DFT results

Formula & Symmetry & Method & Colour CIELAB (L*) & Colour CIELAB (a*) & Colour CIELAB (b*) & Colour CIELAB (C*) \\
\hline
AuPtBa3 & Cmmm & r2SCAN & 71 & 0.00 & 36 & 36 \\
AuPd6Sr2Ge & C2/m & r2SCAN & 79 & -2 & 3 & 3 \\
Sn5Cu6Y3 & Immm & r2SCAN & 78 & 1 & 4 & 4 \\
Y2Se5 & Cmcm & r2SCAN+rVV10 & 82 & -8 & 39 & 39 \\
Nb14MoIr & P4/mmm & r2SCAN & 83 & 1 & 2 & 2 \\
ZnAuSrBa & Amm2 & r2SCAN & 80 & 2 & 11 & 11 \\
Cu4Ni & R-3m & r2SCAN & 85 & 0.00 & 6 & 6 \\
Ga6LaCa5 & Cmmm & r2SCAN & 81 & 3 & -1 & 3 \\
AuMoTa & P21/m & r2SCAN & 78 & 1 & -3 & 3 \\
AuMg2Sc & Cmcm & r2SCAN & 84 & -2 & 12 & 12 \\
Ir3Y4Ge & Pmm2 & r2SCAN & 80 & 1 & 0.00 & 1 \\
Y3PdPt2In3 & P-62m & r2SCAN & 76 & -5 & 2 & 5 \\
In2Pd8P & Immm & r2SCAN & 81 & 0.00 & 7 & 7 \\
Y2Fe5C4 & Fmmm & r2SCAN & 76 & 0.00 & 0.00 & 0.00 \\
GaAg4Mg & P4/mmm & r2SCAN & 89 & -1 & -2 & 2 \\
Ru2Zr3Sc2 & C2/m & r2SCAN & 76 & 2 & 0.00 & 2 \\
AlGa2Ti & I4/mmm & r2SCAN & 77 & 2 & -3 & 4 \\
Mo5V4Ti & P4/mmm & r2SCAN & 82 & -2 & 3 & 3 \\
Sn2IrLa & Cmcm & r2SCAN & 73 & 1 & 6 & 6 \\
YPtSi & I41md & r2SCAN & 78 & -2 & 17 & 17 \\
CrIn2Cl4 & I4/mmm & r2SCAN+U+rVV10 & 44 & -2 & -2 & 3 \\
Sn3PdRh2La3 & P-62m & r2SCAN & 77 & 2 & 2 & 3 \\
Ru3ThSi2 & P6/mmm & r2SCAN & 77 & 3 & 6 & 7 \\
AgZrLa2 & P4/mmm & r2SCAN & 84 & 2 & 2 & 3 \\
GaNi2La2 & Cmmm & r2SCAN & 81 & -2 & 3 & 4 \\
Ni3Ge & Pmmn & r2SCAN & 80 & 0.00 & 7 & 7 \\
Ag2Pd4Sr & I4/mmm & r2SCAN & 74 & 3 & 4 & 5 \\
ZrRhPdZn & F-43m & r2SCAN & 70 & -1 & -4 & 4 \\
LaGa2Bi & P4/mmm & r2SCAN+rVV10 & 87 & 3 & 5 & 6 \\
RuCrV4 & Cmmm & r2SCAN & 83 & -2 & 3 & 4 \\
Sc4AuAl12 & Im-3m & r2SCAN & 84 & -1 & 8 & 8 \\
Au6MgSc2 & C2/m & r2SCAN & 75 & 0.00 & 4 & 4 \\